First-principles data

With DFT-r2SCAN, we obtain for tetragonal Y<sub>2</sub>IrAu (space group #123) an elastic stiffness C11 of 145 GPa, an elastic stiffness C12 of 101 GPa, an elastic stiffness C13 of 88.6 GPa, an elastic stiffness C33 of 153 GPa, an elastic stiffness C44 of 40.9 GPa and an elastic stiffness C66 of 38.4 GPa. With DFT-r2SCAN, we obtain for Nb7Fe6B8 (space group P6/m) an average net Bader charge per Nb atom of 1.29 e, an average net Bader charge per Fe atom of -0.21 e and an average net Bader charge per B atom of -0.97 e. With DFT-r2SCAN, we obtain for hexagonal YAuZn<sub>4</sub> (space group #187) a Fermi-level DOS projected onto Y 4d orbitals (per eV per Y atom) of 0.85, a Fermi-level DOS projected onto Au 5d orbitals (per eV per Au atom) of 0.065 and a Fermi-level DOS projected onto Zn 3d orbitals (per eV per Zn atom) of 0.007. With DFT-r2SCAN, we obtain for tetragonal Co<sub>3</sub>CuGa<sub>4</sub> (space group #123) a volume scaling exponent of the magnetic moment of 2.19 and an inverse volume compressibility of 165 GPa. Calculations on FeNiPd (space group I4mm) with DFT-r2SCAN yield an EFG V<sub>zz</sub> (Fe) of 2.55 ×10²¹ V/m², a Fe-site field-gradient asymmetry parameter of 0.00, an EFG V<sub>zz</sub> (Ni) of 0.07 ×10²¹ V/m², a Ni-site field-gradient asymmetry parameter of 0.00, a magnitude of e²qQ/h at the Ni site of 0.259 MHz and a highest Ni NQR frequency of 0.130 MHz. Calculations on tetragonal Pt<sub>2</sub>AgAu<sub>9</sub> (space group #123) with DFT-r2SCAN yield an E<sub>form</sub> of 0.00 eV/atom. With r²SCAN+U, we obtain for trigonal KNaPuBr<sub>6</sub> (space group #163) an average net Bader charge per K atom of 0.87 e, an average net Bader charge per Na atom of 0.88 e, an average net Bader charge per Pu atom of 2.13 e and an average net Bader charge per Br atom of -0.65 e. With DFT-r2SCAN, we obtain for Ru2ZnP (space group Cmcm) a volume-specific absorption cross-section σ<sub>abs</sub>/V of a small sphere in H₂O (400–700 nm) of 12 μm²/μm³ and a volume-specific absorption cross-section σ<sub>abs</sub>/V of a small sphere in H₂O (700–1350 nm) of 6.1 μm²/μm³. With DFT-r2SCAN, we obtain for rhombohedral BaCdPH (space group #166) a splitting of the top two valence bands of 0.00 eV. Calculations on Fe3NiPt12 (space group P4/mmm) with DFT-r2SCAN yield an EFG V<sub>zz</sub> (Ni) of -9.78 ×10²¹ V/m², a Ni-site field-gradient asymmetry parameter of 0.00, a magnitude of e²qQ/h at the Ni site of 38.3 MHz and a highest Ni NQR frequency of 19.1 MHz. With DFT-r2SCAN, we obtain for MgAg8 (space group I4/mmm) an ε<sub>1</sub> at 633 nm of -18 and an imaginary part of the dielectric function at 633 nm of 1.8. With DFT-r2SCAN, we obtain for MgNbNi2Sn2 (space group R3m) a reflectance dip wavelength of 410 nm and a reflectivity at the dip of 45 %. With DFT-r2SCAN, we obtain for NbCo4Ni (space group F-43m) a reflectance dip wavelength of 470 nm and a reflectivity at the dip of 52 %. With DFT-r2SCAN, we obtain for cubic Rb<sub>2</sub>AgPbF<sub>6</sub> (space group #225) a reflectance dip wavelength of 520 nm and a reflectivity at the dip of 0.0 %. Calculations on NaTiVO5 (space group C2/c) with DFT-r2SCAN yield an average net Bader charge per Na atom of 0.90 e, an average net Bader charge per Ti atom of 2.39 e, an average net Bader charge per V atom of 2.28 e and an average net Bader charge per O atom of -1.11 e. Calculations on orthorhombic Ca<sub>2</sub>BiNbO<sub>6</sub> (space group #36) with r²SCAN shifted to the HSE06 gap with spin–orbit coupling yield a RI (long-wavelength limit) of 2.01, a high-frequency relative permittivity of 4.03, a 589 nm refractive index of 2.06, an optical birefringence (λ → ∞) of 0.112, a Δn(589 nm) of 0.127 and an Abbe coefficient of 27.